Crystal & Symmetry & Case & Functional & Remark & Result \\
\hline
the aqueous equilibrium [Zr(C2H3O2)(OH)3(H2O)2] + C2H4O2 ⇌ [Zr(C2H3O2)2(OH)2(H2O)] + 2 H2O & - & ligand, in any protonation state: acetate & r2SCAN-D4/SMD//B3LYP-D4 with no outer waters & not checked against measurements, and ωB97M-V/SMD's mean absolute error on binding constants is 8.1 log units & log K$_{eq}$ at 25 °C 3.4 \\
TiN & Fm-3m & neutral N vacancy, rich limits set by the pure elements or spontaneous vacancies, ignoring other compounds & optB86b-vdW on r2SCAN geometries & not checked against measurements & E$_f$ (Ti-rich) 0.00 eV; E$_f$ (N-rich) 2.52 eV \\
c-elemental silicon & - & substitutional Mg, charge 0, spin 1, about C3v symmetry & HSE06 hybrid DFT & - & spin population summed over all Mg atoms 0.23 electrons; spin population summed over all Si atoms 1.77 electrons \\
wurtzite AlN alloyed with Mg and Ti at 8.33% and 8.33% of the cation sites, respectively & - & (0001) film at -2% biaxial strain, one quasi-random Al40Mg4Ti4N48 cell & DFT-LDA & the same calculation in r2SCAN+rVV10 missed its lab check & optical dielectric constant normal to the c-axis 4.87; optical dielectric constant along the c-axis 5.27 \\
the aqueous equilibrium [TeO(OH)5]⁻ + H2O2 ⇌ [TeO(HO2)(OH)4]⁻ + H2O & - & ligand, in any protonation state: peroxide & ωB97M-V/SMD//B3LYP-D4 with 12 explicit outer waters plus a DLPNO-CCSD(T) correction found without them & not checked against measurements, and ωB97M-V/SMD's mean absolute error on binding constants is 1.8 log units & log K$_{eq}$ at 25 °C -1.4 \\
transition state of the gas-phase silylation RuCp2 + SiH4 → Ru(SiH3)Cp + CpH & - & singlet path, step 1 of 2 & ωB97X-D3(BJ) & - & abs(ν$_{imag}$) 228 cm-1; Ru–H bond length (additional bond between the reactants) 1.98 Å; Mayer bond order (MBO) of the additional Ru–H bond linking the reactants 0.20; Hirshfeld group charge Q of the atoms originating from the first reactant 0.08 e \\
gaseous SrF2 & - & name: strontium difluoride & binary-encounter-Bethe (BEB) theory on Hartree-Fock orbitals with an ωB97M-V threshold & not checked against measurements & maximum total electron-impact ionization cross section 5.64 Å²; electron impact energy at maximum σ$_{ion}$ 92 eV \\
bare AlN(10-10) & - & N atom (in C6H18HfN3; bonded to 2 C and Hf) of the adsorbed product of the step Hf(NMe2)4 → Hf(NMe2)3* + NMe2*, coverage 1.08 per nm² & r2SCAN+rVV10 & the product may have lower forms & shortest N–C bond length 1.44 Å; longest N–C bond 1.45 Å; N–Hf bond length 2.06 Å; z coordinate relative to the highest non-hydrogen atom of the slab without adsorbate 3.8 Å \\
surface reaction CH$_3$NCCH$_2$_ads → CH$_3$N_ads + CH$_2$C_ads at the Al/Ni-terminated (110) surface of NiAl & - & - & harmonic transition-state theory on optB88-vdW//rev-vdW-DF2 & the same calculation in rev-vdW-DF2 missed its lab check on barriers & 200 °C forward rate constant, log10(k/s⁻¹) 1.2; 300 °C forward rate constant, log10(k/s⁻¹) 3.3; 400 °C forward rate constant, log10(k/s⁻¹) 4.8; log10 of the reverse rate coefficient in s⁻¹ per surface site at 300 °C, for unit coverages of the reacting species 1.9; log10 of the reactive sticking coefficient at 300 °C -0.1 \\
gaseous AuCl2 & - & name: gold dichloride & PBE0-D3(BJ)//ωB97X-D3(BJ) & not checked against measurements; a ground state's spin is unsure & adiabatic ionization energy (AIE) 10.71 eV \\
amorphous-phase InGaZnO$_4$ & - & O atom (bonded to 2 In and 1 Ga; 3.51 Å from the defect) at an O vacancy holding two H (charge 0; as two H on metals; the missing O was bonded to 3 In and 1 Zn; nearest metals In at 1.8 Å, Zn at 2.0 Å, In at 2.2 Å, In at 2.6 Å and Ga at 3.5 Å) & LAK on r2SCAN geometries & such values missed their lab check; a learned potential made the glass; includes a lasting rearrangement of the glass & ¹⁷O quadrupolar coupling constant C_Q 5.53 MHz \\
TiSi2 & Fddd & Sn migration by the vacancy mechanism, on Si's site, paired with a vacancy of Si, axes a < b < c & RPBE on r2SCAN geometries & not checked against measurements & solute–vacancy binding energy (positive = attractive) 0.39 eV \\